| Formula | Space group | System | Functional | Result |
|---|---|---|---|---|
| Nb4TlO5F | P4/mmm | - | r²SCAN | density ρ 7.585 g/cc; mean NN distance 2.178 Å; a-axis length 4.168 Å; c-axis length 8.505 Å; average of the 12 shortest interatomic distances from the Tl site 2.983 Å |
| V3Fe2Ba5O14 | P-3m1 | - | r²SCAN | net magnetization 0.38 μB/atom |
| AlInN2 | P3m1 | under biaxial strain of +1.5% in the (0001) plane | LDA | strain energy per atom 5.656 meV atom⁻¹; average in-plane stress (σ_xx + σ_yy)/2 (tensile > 0) 4.759 GPa |
| In4PAsSb2 | P3m1 | - | r²SCAN | a-axis length 4.433 Å; c-axis length 14.61 Å; density ρ 5.400 g/cc; mean NN distance 2.684 Å; distance from indium to the closest atom in its first coordination shell 2.567 Å; first-shell In bond distance (max.) 2.843 Å |